Simulation summary

r2SCAN+U gives NaFeO2 (P213) a ρ_calc of 3.17 g/cm^3 and an energy above the lowest-energy combination of other phases of 115 meV/atom. In the lab, NaFeO2 (phase not stated) shows a density of 4.05 g/cm³.
r2SCAN+rVV10 predicts that CsCl (P-6m2) has a ρ_calc of 3.38 g/cm^3, an energy above the lowest-energy combination of other phases of 46 meV/atom and a cohesive energy of 3.34 eV atom⁻¹. In the lab, CsCl (CsCl structure, Pm-3m) shows a density of 3.988 g/cm³ (298 K, X-ray density, X-ray diffraction). In the lab, CsCl (Pm-3m) shows a cohesive energy of 3.35 eV per atom (from formation heats).
DFT (PBE) gives Al4Li8As (R3m) a ρ_calc of 1.81 g/cm^3, a cohesive energy of 2.58 eV atom⁻¹ and a density of states at the Fermi energy of 0.13 per eV per atom.
DFT (r2SCAN) predicts that SrAu2Ge2 (I4/mmm) has a ρ_calc of 9.71 g/cm^3, an energy above the lowest-energy combination of other phases of -7 meV/atom, a cohesive energy of 3.79 eV atom⁻¹ and a density of states at the Fermi energy of 0.30 per eV per atom. When it is measured, the density is 9.89 g/cm³ (ThCr2Si2 type, X-ray density, X-ray diffraction).
r2SCAN+D4 gives GeNH3Br2 (P2_1/m) a ρ_calc of 3.21 g/cm^3 and an energy above the lowest-energy combination of other phases of 9 meV/atom.
DFT (r2SCAN) predicts that wurtz-kesterite SnCoLi2S4 has a ρ_calc of 3.13 g/cm^3, an energy above the lowest-energy combination of other phases of -2 meV/atom and a cohesive energy of 3.79 eV atom⁻¹. When SnCoLi2S4 (Pc) is measured, the density is 3.139 g/cm³ (monoclinic, calculated from X-ray cell).
r2SCAN+U gives FeAgNaF6 (C2) a ρ_calc of 4.00 g/cm^3.
DFT (PBE) gives Gd2Be2O5 (C2/c) a ρ_calc of 7.08 g/cm^3, an energy above the lowest-energy combination of other phases of 78 meV/atom and a cohesive energy of 6.44 eV atom⁻¹.
DFT (PBE) gives Li5AlSi2 (P-6m2) a ρ_calc of 1.48 g/cm^3, an energy above the lowest-energy combination of other phases of 80 meV/atom, a cohesive energy of 2.75 eV atom⁻¹ and a density of states at the Fermi energy of 0.31 per eV per atom.
DFT (r2SCAN) gives PdHgK2F6 (P2_1/c) a ρ_calc of 5.11 g/cm^3, an energy above the lowest-energy combination of other phases of 23 meV/atom and a cohesive energy of 3.29 eV atom⁻¹.
DFT (r2SCAN) predicts that AlVNb2 (P4_2/mmc) (spin polarization neglected) has a ρ_calc of 6.73 g/cm^3, a cohesive energy of 5.43 eV atom⁻¹ and a density of states at the Fermi energy of 1.552 per eV per atom.
r2SCAN+U gives WGdRa2O6 (P-6m2) a ρ_calc of 9.17 g/cm^3 and an energy above the lowest-energy combination of other phases of 40 meV/atom.
DFT (r2SCAN) predicts that RhFe7N (P4_2/mmc) has a ρ_calc of 8.05 g/cm^3, an energy above the lowest-energy combination of other phases of 29 meV/atom, a cohesive energy of 4.85 eV atom⁻¹ and a density of states at the Fermi energy of 0.41 per eV per atom.
r2SCAN+U gives NiMnO5P (C2/c) a ρ_calc of 4.27 g/cm^3.
r2SCAN+U gives FeSr4O5 (Pmmm) a ρ_calc of 5.05 g/cm^3 and an energy above the lowest-energy combination of other phases of 22 meV/atom.
DFT (r2SCAN) predicts that Th2SrRaO6 (Pmn2_1) has a ρ_calc of 8.08 g/cm^3, an energy above the lowest-energy combination of other phases of 52 meV/atom and a cohesive energy of 6.80 eV atom⁻¹.
r2SCAN+rVV10 predicts that AgRbS (P-6m2) has a ρ_calc of 4.72 g/cm^3, an energy above the lowest-energy combination of other phases of 9 meV/atom and a cohesive energy of 3.13 eV atom⁻¹.
DFT (r2SCAN) gives Co4LuB4 (P4_2/n) a ρ_calc of 8.54 g/cm^3, an energy above the lowest-energy combination of other phases of -9 meV/atom and a density of states at the Fermi energy of 0.26 per eV per atom.
rev-vdW-DF2 gives ZrTl2S3 (P2_1/m) a ρ_calc of 6.48 g/cm^3.
DFT (PBE) gives cubic TiH2 a ρ_calc of 3.83 g/cm^3, an energy above the lowest-energy combination of other phases of -61 meV/atom, a cohesive energy of 3.77 eV atom⁻¹ and a density of states at the Fermi energy of 0.70 per eV per atom. In experiments on TiH2 (Fm-3m), the density is 3.752 g/cm³ (fcc). In experiments on TiH2 (phase not stated), the cohesive energy is 3.59 eV per atom.
DFT (r2SCAN) predicts that NiVAs (Pnma) has a ρ_calc of 7.72 g/cm^3, a cohesive energy of 4.57 eV atom⁻¹ and a density of states at the Fermi energy of 0.41 per eV per atom.
DFT (r2SCAN) gives Zn12Nd2CaBa3 (Imm2) a ρ_calc of 5.76 g/cm^3, an energy above the lowest-energy combination of other phases of 7 meV/atom and a density of states at the Fermi energy of 0.78 per eV per atom.
DFT (r2SCAN) predicts that Ag3Yb5 (I4/mcm) has a ρ_calc of 9.07 g/cm^3, an energy above the lowest-energy combination of other phases of 2 meV/atom, a cohesive energy of 2.63 eV atom⁻¹ and a density of states at the Fermi energy of 0.97 per eV per atom. In experiments on it, the density is 8.41 g/cm³ (Cr5B3 type, X-ray density, X-ray diffraction).
DFT (r2SCAN) predicts that Ir2WHfSi2 (Pmn2_1) has a ρ_calc of 15.03 g/cm^3, an energy above the lowest-energy combination of other phases of 31 meV/atom, a cohesive energy of 7.11 eV atom⁻¹ and a density of states at the Fermi energy of 0.27 per eV per atom.